Computed values

crystal & symmetry & system & theory & remark & isotropic component of the ¹⁷⁷Hf hyperfine tensor [MHz] & dipolar ¹⁷⁷Hf hyperfine coupling constant T (A∥ = a_iso + 2T) [MHz] \\
\hline
polar orthorhombic HfO2 & No. 29 & V_O–Si_Hf complex, charge +1, spin 1/2, on the O site with 4 Hf at a mean 2.18 Å, about C1 symmetry, nucleus: Hf with 6 O at 2.02 to 2.26 Å, with the most spin & HSE06 & hardly checked against measurements for such a metal; the electron may be partly the host's own; the orbital term is left out, and may be large; the isotropic part lacks core polarization & 156 & 12.0 \\